Simulation summary

## gas-phase reaction Se(OH)2 → Se(OH) + OH
ωB97M(2)//PBE0-D3(BJ) results
remark: not checked against measurements
DH_298 (bond dissociation enthalpy): 292.0 kJ/mol

## gas-phase reaction LaCp2(OiPr) → LaCp2 + OiPr
ωB97M(2)//PBE0-D3(BJ) results
remark: not checked against measurements
DH_298 (bond dissociation enthalpy): 477.6 kJ/mol

## gas-phase reaction RhCp(C2Me2)(CO) → RhCp(CO) + butyne, C2Me2: 2-butyne, butyne: 2-butyne
ωB97M(2)//PBE0-D3(BJ) results
remark: not checked against measurements; a ground state's spin is unsure
DH_298 (bond dissociation enthalpy): 196.3 kJ/mol

## gas-phase reaction PMe2(NCO) → PMe2 + NCO
r2SCAN-D4//PBE0-D3(BJ) results
remark: not checked against measurements
DH_298 (bond dissociation enthalpy): 360.6 kJ/mol

## the gas-phase reaction MgEtCl → MgCl + Et
ωB97M-V//PBE0-D3(BJ) in PySCF results
remark: not checked against measurements
DH_298 (bond dissociation enthalpy): 244.5 kJ/mol

## the gas-phase reaction Cu(OAc) → Cu + OAc
ωB97M(2)//PBE0-D3(BJ) results
remark: not checked against measurements
DH_298 (bond dissociation enthalpy): 345.2 kJ/mol

## gas-phase reaction AlBr3(OH2) → AlBr3 + H2O
ωB97M-V//PBE0-D3(BJ) results
remark: this method missed its lab check
DH_298 (bond dissociation enthalpy): 106.4 kJ/mol
ΔG (298 K, 1 bar): 68 kJ/mol
ΔG (500 K, 1 bar): 42 kJ/mol
ΔG (700 K, 1 bar): 16 kJ/mol

## gas-phase reaction Ge(OH)2 → Ge(OH) + OH
r2SCAN-D4//PBE0-D3(BJ) results
remark: not checked against measurements
DH_298 (bond dissociation enthalpy): 438.8 kJ/mol

## gas-phase reaction InH2Br → InH2 + Br
CCSD(T)//PBE0-D3(BJ) results
remark: not checked against measurements
DH_298 (bond dissociation enthalpy): 358.6 kJ/mol

## gas-phase reaction Zr(NMe2)4(py) → Zr(NMe2)4 + pyridine, py: pyridine
r2SCAN-D4//PBE0-D3(BJ) results
remark: not checked against measurements
DH_298 (bond dissociation enthalpy): 55.2 kJ/mol

## gas-phase reaction NiMe2(tmeda) → NiMe2 + tmeda, tmeda: tetramethylethylenediamine
ωB97M(2)//PBE0-D3(BJ) results
remark: not checked against measurements; far from the other functionals; a ground state's spin is unsure
DH_298 (bond dissociation enthalpy): 286.8 kJ/mol

## gas-phase reaction GeH3Ph → GeH3 + Ph
ωB97M(2)//PBE0-D3(BJ) results
remark: not checked against measurements
DH_298 (bond dissociation enthalpy): 372.3 kJ/mol

## gas-phase reaction BH3(NH3) → BH3 + NH3
r2SCAN-D4//PBE0-D3(BJ) results
remark: this method missed its lab check
DH_298 (bond dissociation enthalpy): 127.0 kJ/mol

## gas-phase reaction TeMe(iBu) → TeMe + iBu
PBE0-D3(BJ) results
remark: spin-orbit coupling is treated only roughly
DH_298 (bond dissociation enthalpy): 212.0 kJ/mol
entropy change of the reaction at 298 K and 1 bar: 176 J/(mol K)

## gas-phase reaction Ir(allyl)(CO)3 → Ir(allyl)(CO)2 + CO
ωB97M(2)//PBE0-D3(BJ) results
remark: not checked against measurements
DH_298 (bond dissociation enthalpy): 76.0 kJ/mol

## gas-phase reaction B(NiPr2)3 → B(NiPr2)2 + NiPr2
ωB97M-V//PBE0-D3(BJ) results
remark: not checked against measurements
DH_298 (bond dissociation enthalpy): 407.6 kJ/mol
ΔG (298 K, 1 bar): 330 kJ/mol
ΔG (500 K, 1 bar): 278 kJ/mol
ΔG (700 K, 1 bar): 227 kJ/mol

## gas-phase reaction Sr(hfac)2 → Sr(hfac) + hfac, hfac: hexafluoroacetylacetonato
ωB97M(2)//PBE0-D3(BJ) results
remark: not checked against measurements
DH_298 (bond dissociation enthalpy): 530.8 kJ/mol

## gas-phase reaction YCp3(OH2) → YCp3 + H2O
ωB97M(2)//PBE0-D3(BJ) results
remark: not checked against measurements
DH_298 (bond dissociation enthalpy): 50.3 kJ/mol

## the gas-phase reaction MoF(OH)4 → Mo(OH)4 + F
ωB97M(2)//PBE0-D3(BJ) results
DH_298 (bond dissociation enthalpy): 455.1 kJ/mol

## gas-phase reaction SnCl2(AsH3) → SnCl2 + AsH3
CCSD(T)//PBE0-D3(BJ) results
remark: not checked against measurements
DH_298 (bond dissociation enthalpy): 30.3 kJ/mol

## gas-phase reaction TiCl4(SMe2) → TiCl4 + Me2S
ωB97M(2)//PBE0-D3(BJ) results
remark: not checked against measurements
DH_298 (bond dissociation enthalpy): 51.0 kJ/mol

## gas-phase reaction InMeCl2 → InCl2 + Me
ωB97M-V//PBE0-D3(BJ) results
remark: not checked against measurements
DH_298 (bond dissociation enthalpy): 266.8 kJ/mol
ΔG (298 K, 1 bar): 221 kJ/mol
ΔG (500 K, 1 bar): 189 kJ/mol
ΔG (700 K, 1 bar): 156 kJ/mol

## the gas-phase reaction BMe → B + Me
r2SCAN-D4//PBE0-D3(BJ) results
remark: not checked against measurements
DH_298 (bond dissociation enthalpy): 368.3 kJ/mol

## gas-phase reaction ZnH(CF3) → ZnH + CF3
PBE0-D3(BJ) results
remark: the same calculation in ωB97M-V missed its lab check
DH_298 (bond dissociation enthalpy): 287.3 kJ/mol
entropy change of the reaction at 298 K and 1 bar: 155 J/(mol K)